Simulation summary

DD-PBE0 on HSE06 geometries run on gallium(III) nitride, Mn_Ga–B_Ga center, charge +1, spin 3/2, about C1 symmetry, nucleus: Ga with 4 N at 1.93 to 2.01 Å, 3.17 Å from the atom with the most spin (remark: the isotropic part lacks core polarization) finished: ⁶⁹Ga isotropic hyperfine coupling = 19.1 MHz, axial hyperfine coupling constant b of ⁶⁹Ga (with A∥ = a + 2b) = 1.17 MHz
HSE06 run on β-gallium(III) oxide, Fe_Ga–C_O center, charge +3, spin 2, on the Ga site with 6 O at a mean 2.00 Å and the O site with 3 Ga at a mean 1.87 Å, about Cs symmetry, nucleus: Ga with 3 O at 1.82 to 1.91 Å, 2.64 Å from the atom with the most spin, mean of 2 alike (remark: the isotropic part lacks core polarization) finished: ⁶⁹Ga isotropic hyperfine coupling = 3.19 MHz, axial hyperfine coupling constant b of ⁶⁹Ga (with A∥ = a + 2b) = 1.57 MHz
DD-PBE0 on HSE06 geometries run on gallium(III) arsenide, Taᵢ, charge +2, spin 3/2, about Td symmetry, nucleus: Ga with 4 As at 2.44 to 2.48 Å, 4.72 Å from the atom with the most spin, mean of 12 alike (remark: the isotropic part lacks core polarization) finished: ⁶⁹Ga isotropic hyperfine coupling = 9.76 MHz, axial hyperfine coupling constant b of ⁶⁹Ga (with A∥ = a + 2b) = 0.55 MHz